With r2SCAN on HSE06 geometries, we obtain for Zn on Al's site next to a vacancy of O in α-Al2O3 (R-3c) (charge 0, spin 1/2, about C1 symmetry, nucleus: Al with 5 O at 1.80 to 1.96 Å, 3.33 Å from the atom with the most spin) a ²⁷Al quadrupolar coupling constant of 4.69 MHz and a net spin within the atom's Voronoi cell of 0.101 electrons.
With r2SCAN on HSE06 geometries, we obtain for an Al-site vacancy adjacent to a Zr substitutional on Al in AlN (aluminum nitride) (charge +1, spin 3/2, about Cs symmetry, nucleus: Al with 4 N at 1.87 to 1.88 Å, 1.88 Å from the atom with the most spin, mean of 2 alike) (remark: the ground state is unsure) a ²⁷Al quadrupolar coupling constant of 2.71 MHz and a net spin within the atom's Voronoi cell of -0.002 electrons.